First-principles data

Within DFT-r2SCAN, hcp Ru (21-31) twin boundary, Mg segregant (Ru substitutional site, 2.2 Å off the boundary plane, 1 solute/0.93 nm²) (remark: this method missed its lab check) is found to have a ΔE_seg (bulk Ru substitutional reference, negative = exothermic segregation) of -0.71 eV.